Crystal	Symmetry	Case	Theory	Remark	Minimum resonant phonon-scattering frequency, sharp or broad, from the phase shifts δ(ω) [THz]
Si (silicon)	-	substitutional F, charge +1, F relaxed off the site	HSE06 (partly with r2SCAN force constants) + T-matrix	not checked against measurements; from a small supercell, whose images affect the defect strongly; rough, as an atom is too loosely held to be harmonic; rough, as it relaxed to another structure than r2SCAN's; that move may be an artifact of one k-point; rough, as its distortion may be an artifact of one k-point	1.2
diamond-cubic Ge	Fd-3m	Cd on Ge's site, charge -2	PBEsol (partly with r2SCAN force constants) + T-matrix	not checked against measurements; the host's gap nearly or wholly closes in this functional; sensitive to a small gap between the defect's levels	1.5
3C-silicon carbide	-	Ba dopant on a C site, charge +4	PBEsol (partly with r2SCAN force constants) + T-matrix	not checked against measurements; the defect's scattering is probably a little low; a charged defect's resonance can depend on the cell's size; from a small supercell, whose images affect the defect strongly	2.0
beta-Si3N4	P63/m	Ge on Si's site, charge -2, Ge relaxed off the site, like an interstitial beside a vacancy	HSE06 (partly with r2SCAN force constants) + T-matrix	not checked against measurements; the defect's scattering is probably a little low; a charged defect's resonance can depend on the cell's size; this method makes the pure crystal's conductivity far too high	4.1